First-principles data

DFT (r2SCAN) run on cesium lead bromide (Cs2PbBr4) (I4/mmm) finished: electronic permittivity by r2SCAN = 3.31
DFT (PBEsol) run on lithium ruthenium germanide (Li2RuGe) (F-43m) finished: net magnetic moment = 0.0 μB/atom
hybrid DFT (HSE06) run on HfSi2PoO8 (C2/m) finished: computed band gap = 4.2 eV
DFT (r2SCAN) run on ZrMo2O8 (Pmn21) finished: computed least direct gap = 3.77 eV
DFT (PBE) run on intermetallic ThSn (Fm-3m), (100)-oriented surface finished: work function = 4.1 eV
DFT (r2SCAN) run on Heusler AlHfNi2, (110)-oriented surface, treated as non-magnetic finished: work function = 4.1 eV
r2SCAN run on GaAs:Zn (N_Zn = 10^17.65 cm⁻³, T_growth = 800 °C, anion share = 0.7) finished: log10 of the holes per cm³ = 17.59, log10 of the solubility per cm³ = 20.67, supersaturation = -1.32 eV
DFT (r2SCAN) run on LaPdGe2 (Cmcm), (111) surface finished: work function = 3.6 eV
r2SCAN run on solid solution of 50 mol% WS2 in MoS2, Nb-doped at a level of 10^20.63 cm⁻³, grown under hydrogen (10^−3.5 bar, 900 °C, anion share 0.85) and thermally annealed at 425 °C (remark: hydrogen from H2 or its compound with the anion, whichever gives it the lower chemical potential) finished: log10 of the holes per cm³ = 20.63, acceptor level = 0.104 eV, log10 of the solubility per cm³ = 20.76, supersaturation = -0.0924 eV
hybrid DFT (HSE06) run on Li3AlS3 (C2/c) finished: computed least direct gap = 5.26 eV
PBEsol run on Si: silicon with 2 Pd and 1 H added, in charge state +1, structure 787cc8 finished: energy from the start = 0.04 eV
hybrid DFT (HSE06) run on SnPbRbTe2Cl (Pmn21) finished: net magnetic moment = 0.0 μB/atom
r2SCAN+rVV10 run on BaNH (Cmcm) finished: volume = 18 Å³/atom
DFT (r2SCAN) run on rubidium cadmium chloride (RbCdCl3) (Pnma) finished: computed band gap = 4.3 eV
r2SCAN+rVV10 run on Zn3Te2Br2 (P-4m2) finished: computed band gap = 1.9 eV
hybrid DFT (HSE06) run on sodium yttrium gallium selenide (NaY2GaSe4) (C2/m) finished: computed least direct gap = 2.02 eV
DFT (r2SCAN) run on LaErAl4 (R-3m) finished: formation energy = -0.6 eV/atom
DFT (r2SCAN) run on intermetallic RuAl3 (P42/mnm) finished: volume = 17 Å³/atom
r2SCAN+rVV10 run on strontium scandium antimonide (SrScSb) (I4/mmm) (remark: the magnetic order is undecided) finished: largest atomic moment = 0.50 μB, magnetisation = 0.10 T, size of the spin polarisation at Fermi level = 49 %, lead of parallel spins over the best other order = 2 meV per magnetic atom
HSE06+D3 run on NaHgCl3 (Pnma) finished: formation energy = -1.3 eV/atom
DFT (r2SCAN) run on CsIrGe (P63/mmc), (0001) surface finished: work function = 1.0 eV
r2SCAN+rVV10 run on cesium nickel ruthenium antimonide (CsNiRu2Sb3) (Immm) finished: density = 6.39 g/cm³, cohesive energy = 4.11 eV/atom, states at Fermi level = 0.317 per eV per atom
HSE (33% exact exchange) defect energies in mass action run on GaP:Be (N_Be = 10^17 cm⁻³, T_growth = 850 °C, anion share = 0.3) finished: log10 of the holes per cm³ = 16.98, log10 of the solubility per cm³ = 19.26, supersaturation = -0.882 eV
r2SCAN+D4 run on yttrium chloride (YCl3) (C2/m), (001)-oriented surface finished: ionization energy = 8.6 eV